Computed values

[Ni(NO$_3$)$_2$(H$_2$O)$_4$] (solvent: water), octahedral, triplet, ligand bound by 2 O; ligand, in any protonation state: nitrate | ωB97M-V/SMD//B3LYP-D4 with no outer waters | Wiberg bond index (WBI) for Ni–O(ligand): 0.17 | minimum nickel–water Wiberg bond index: 0.16 | highest WBI among the Ni–H2O bonds: 0.17